Crystal	Case	Theory	Remark	Quadrupole coupling C_Q of ⁷¹Ga [MHz]
amorphous Ga2O3	Ga atom (bonded to 6 O at 1.95 to 2.09 Å), defect-free quenched configuration #8	r²SCAN with semicore states	such values missed their lab check; a learned potential made the glass	-8.4
amorphous indium-gallium oxide (1:5 In:Ga)	Ga atom (bonded to 4 O at 1.82 to 1.92 Å), defect-free quenched configuration #4	LAK on r²SCAN geometries	such values missed their lab check; a learned potential made the glass	24.6
amorphous indium-gallium oxide (2:1 In:Ga)	Ga atom (bonded to 4 O; 2.92 Å from the defect) at an O vacancy holding one H (charge -1; as H on metal; the missing O was bonded to 2 In and 2 Ga; nearest metals In at 1.9 Å, Ga at 1.9 Å, Ga at 2.1 Å, In at 2.6 Å and Ga at 3.5 Å)	HSE06 on r²SCAN geometries	such values missed their lab check; a learned potential made the glass; metals trap two of the electrons, and in HSE06 such forms are almost never as stable as charge +1	22.0
amorphous indium-gallium oxide (1:2 In:Ga)	Ga atom (bonded to 5 O; to 4 O without the defect; 2.51 Å from the defect) at interstitial H (charge -1; as a hydroxyl; nearest metals Ga at 2.5 Å, Ga at 2.5 Å, Ga at 2.5 Å, Ga at 2.6 Å and In at 2.8 Å)	LAK on r²SCAN geometries	such values missed their lab check; a learned potential made the glass; metals trap two of the electrons, and in HSE06 such forms are almost never as stable as charge +1; includes a lasting rearrangement of the glass	22.1